Simulation summary

At the LDA level, Cu2HgIn2Se3S2 (Cm) (remark: doubtful: it includes the strain energy of another functional's geometry) shows an E_form of -0.42 eV/atom.
According to HSE06, Cu3SbTe4 (P-43m) has an E_form of -0.15 eV/atom.
At the LDA level, HfTa2O4 (I41/amd) (remark: doubtful: it includes the strain energy of another functional's geometry) shows an E_form of -2.56 eV/atom.
At the r2SCAN level, Pt3In2S2 (R-3m) shows an E_form of -0.50 eV/atom.
According to MACE-MPA-0+D3(BJ) (machine-learned potential), Mg2GeO4 (Cmc21) has an E_form of -2.49 eV/atom.
At the SCAN+rVV10 level, TiSn2Se6 (C2/m) shows an E_form of -0.61 eV/atom.
At the r2SCAN level, CaAg2S4 (I41/a) shows an E_form of -0.62 eV/atom.
At the PET-OMAD-S (machine-learned potential) level, Sr2PdAgN (P4/mmm) shows an E_form of -0.42 eV/atom.
According to PET-OMat-S (machine-learned potential), AgGa3 (P4/mmm) has an E_form of 0.02 eV/atom.
At the PBEsol level, Ca3Zn3BiP2H3 (R3) shows an E_form of -0.61 eV/atom.
According to LAK, ZrTaMo2Ge2 (P4mm) (remark: doubtful: it includes the strain energy of another functional's geometry) has an E_form of -0.31 eV/atom.
At the MS-PBEl level, W2IrRh (P4/mmm) shows an E_form of -0.25 eV/atom.
According to r2SCAN+D3(BJ)-ATM, BaIn2Se2Te2 (Cccm) has an E_form of -1.09 eV/atom.
According to RPA@r2SCAN, Mo3WN8 (P-6m2) has an E_form of -0.21 eV/atom.
At the r2SCAN+D3(BJ)-ATM level, MgLu2Al7 (P-4m2) shows an E_form of -0.17 eV/atom.
At the WC level, Sc2PdAl3 (R-3m) (remark: doubtful: it includes the strain energy of another functional's geometry) shows an E_form of -0.71 eV/atom.
At the PBEsol level, NaSrSb (F-43m) shows an E_form of -0.77 eV/atom.
At the r2SCAN level, Rb3AuCl2 (Immm) shows an E_form of -1.56 eV/atom.
According to WC, Cs2ZrBrCl5 (Cm) (remark: doubtful: it includes the strain energy of another functional's geometry) has an E_form of -2.02 eV/atom.
At the PBEsol level, Ba2CuAg3O4 (C2/m) shows an E_form of -1.22 eV/atom.
At the r2SCAN level, BaZnIn3 (I4mm) shows an E_form of -0.48 eV/atom.
At the mBEEF level, NiRh4Al5 (P4/m) (remark: doubtful: it includes the strain energy of another functional's geometry) shows an E_form of -1.17 eV/atom.
At the PBEsol level, Y4Ru3In (P4/mmm) shows an E_form of -0.30 eV/atom.
At the r2SCAN level, Ti2S (P63/mmc) shows an E_form of -1.11 eV/atom.
At the HSE06 level, MgHfGa2 (P4/mmm) shows an E_form of -0.37 eV/atom.
At the GAM level, MgZnAl (F-43m) shows an E_form of 0.58 eV/atom.
At the BEEF-vdW level, MgNb2Ir3 (P4/mmm) shows an E_form of -0.51 eV/atom.
At the r2SCAN level, AgGaSSe (C2/m) (remark: doubtful: it includes the strain energy of another functional's geometry) shows an E_form of -0.24 eV/atom.
At the PET-OMat-S (machine-learned potential) level, MgAgSn (F-43m) shows an E_form of -0.17 eV/atom.
According to LDA, Ti4C2GeCd (P-6m2) (remark: doubtful: it includes the strain energy of another functional's geometry) has an E_form of -0.76 eV/atom.
According to rev-vdW-DF2, HfZr2GeO8 (P-42m) (remark: doubtful: it includes the strain energy of another functional's geometry) has an E_form of -3.25 eV/atom.
According to r2SCAN, PtAgCu (I4mm) has an E_form of -0.05 eV/atom.